Computed values

| Crystal | System | Theory | Remark | Result |
|---|---|---|---|---|
| amorphous Si3N4 with 4.3×10¹⁴ cm⁻² NH2 and 4.3×10¹⁴ cm⁻² NH | reaction N-H* + Ru(dmpd)2 → N-Ru(dmpd)* + Hdmpd (Ru(dmpd)2 = bis(2,4-dimethylpentadienyl)ruthenium) at a full inhibitor layer of acetylacetone (enol) (bound by Hacac + NH2* → C5H7O2* + NH3; 3.4 per nm²), less one molecule per cell,, 1.16 nm² supercell, gas pressure 10 Pa | transition-state theory on HSE06-D3(BJ)//r2SCAN+rVV10 | not checked against measurements; a higher saddle may lie on the way; its edge-sharing tetrahedra may be unusually reactive; one patch of a glass that a learned potential made; the slab has a lower form; with estimated vibrations | activation energy for reaction out of the adsorbed state from the Arrhenius equation at 250 °C 2.81 eV; log10 k_fwd (k_fwd in s⁻¹, adsorbed reactant) at 250 °C -14.2; log10 of the reaction probability per surface collision at 250 °C -27.9 |
| methylated a-SiO2 representing SiOCH, with surface densities of 2.8 nm⁻² for Si-CH3 and 1.4 nm⁻² for OH | reaction O-H* + BuCHCH2 → O-(BuCHCH2·H)* (BuCHCH2 = 1-hexene), 1.45 nm² supercell, gas pressure 10 Pa | transition-state theory on rev-vdW-DF2//r2SCAN+rVV10 | this method missed its lab check on sticking probabilities; one patch of a glass that a learned potential made; the slab may have a lower form | activation energy for reaction out of the adsorbed state from the Arrhenius equation at 250 °C 1.65 eV; log10 k_fwd (k_fwd in s⁻¹, adsorbed reactant) at 250 °C -4.3; log10 of the reverse rate constant in s⁻¹ at 250 °C -5.7; log10 of the reaction probability per surface collision at 250 °C -16.4 |
| W(110) (clean surface) | reaction HfCl4 → HfCl3* + Cl* at a full inhibitor layer of benzenethiol (bound by PhSH → C6H5* + S* + ½ H2; 2.0 per nm²), 1.48 nm² supercell, gas pressure 10 Pa | transition-state theory on rev-vdW-DF2//r2SCAN+rVV10 | not checked against measurements; with estimated vibrations | activation energy for reaction out of the adsorbed state from the Arrhenius equation at 250 °C 0.22 eV; log10 k_fwd (k_fwd in s⁻¹, adsorbed reactant) at 250 °C 11.0; log10 of the reverse rate constant in s⁻¹ at 250 °C 11.8; log10(r_fwd / s⁻¹) per site at 250 °C, reverse reaction neglected 4.1 |
| amorphous HfO2 surface with an OH density of 6.7 nm⁻² | reaction O-H* + Hf(NMe2)4 → O-Hf(NMe2)3* + HNMe2 (Hf(NMe2)4 = tetrakis(dimethylamido)hafnium) at a full inhibitor layer of trimethoxy(phenyl)silane (bound by SiPh(OMe)3 + H* → SiC8H11O2* + CH4O; 2.5 per nm²), less one molecule per cell,, 1.19 nm² supercell, gas pressure 10 Pa | transition-state theory on r2SCAN+rVV10 | not checked against measurements; a higher saddle may lie on the way; a surface atom is drawn up, over an unknown barrier; an unconfirmed saddle; one patch of a glass that a learned potential made; the reference layer relaxed to a lower form; with estimated vibrations | activation energy for reaction out of the adsorbed state from the Arrhenius equation at 250 °C 0.94 eV; log10 of the forward prefactor in s⁻¹ at 250 °C, with the adsorbed state as the initial state 10.3; log10 k_fwd (k_fwd in s⁻¹, adsorbed reactant) at 250 °C 1.2; log10 of the reverse rate constant in s⁻¹ at 250 °C 7.8; log10 of the reaction probability per surface collision at 250 °C -9.6 |
| bare Ru(0001) | reaction HfCl4 → HfCl3* + Cl*, 1.01 nm² cell, gas at 10 Pa | transition-state theory on r2SCAN+rVV10 | this method missed its lab check on sticking probabilities; the saddle may be that of another motion | activation energy for reaction out of the adsorbed state from the Arrhenius equation at 250 °C 0.09 eV; log10 of the forward prefactor in s⁻¹ at 250 °C, with the adsorbed state as the initial state 12.7; log10 k_fwd (k_fwd in s⁻¹, adsorbed reactant) at 250 °C 11.7; log10 of the reverse rate constant in s⁻¹ at 250 °C 11.6; log10(r_fwd / s⁻¹) per site at 250 °C, reverse reaction neglected 4.1 |
| amorphous Al2O3 surface with an OH density of 7.2 nm⁻² | reaction [C4H9O3P]H* + MoCl5 → [C4H9O3P]MoCl4* + HCl at a full inhibitor layer of butylphosphonic acid (bound by BuPO3H2 + OH* → PC4H10O3* + H2O; 5.4 per nm²), less one molecule per cell,, 1.11 nm² supercell, gas pressure 10 Pa | transition-state theory on HSE06-D3(BJ)//r2SCAN+rVV10 | not checked against measurements; from a constrained structure, not a true saddle; one patch of a glass that a learned potential made; the reference layer relaxed to a lower form; the slab has a lower form; the true top may be higher; with estimated vibrations | activation energy for reaction out of the adsorbed state from the Arrhenius equation at 400 °C 0.91 eV; log10 k_fwd (k_fwd in s⁻¹, adsorbed reactant) at 400 °C 6.4; log10 of the reaction probability per surface collision at 400 °C -1.9 |
| bare Cu(111) | reaction [C6H13S]* + HfCp(NMe2)3 → NMe2* + [C6H13S]Hf(C5H5)(NMe2)2 (HfCp(NMe2)3 = (cyclopentadienyl)tris(dimethylamido)hafnium) at a full inhibitor layer of hexanethiol (bound by HexSH → C6H13S* + ½ H2; 6.1 per nm²), 1.48 nm² cell, gas at 10 Pa | transition-state theory on optB88-vdW//r2SCAN+rVV10 | not checked against measurements; a structure isn't fully relaxed; a surface atom is drawn up, over an unknown barrier; from a constrained structure, not a true saddle; with estimated vibrations | activation energy for reaction out of the adsorbed state from the Arrhenius equation at 250 °C 3.02 eV; log10 k_fwd (k_fwd in s⁻¹, adsorbed reactant) at 250 °C -16.4; log10 of the reaction probability per surface collision at 250 °C -30.2 |
| clean (100)-oriented TiN surface | reaction Mo(PhEt)2 → C16H19Mo* + H* (by C-H scission, on the surface's metal atoms; Mo(PhEt)2 = bis(ethylbenzene)molybdenum), 1.16 nm² supercell, gas pressure 10 Pa | transition-state theory on optB88-vdW//r2SCAN+rVV10 | r2SCAN+rVV10 missed its lab check on sticking probabilities; crowded by its periodic images | activation energy for reaction out of the adsorbed state from the Arrhenius equation at 250 °C 1.07 eV; log10 k_fwd (k_fwd in s⁻¹, adsorbed reactant) at 250 °C 2.1 |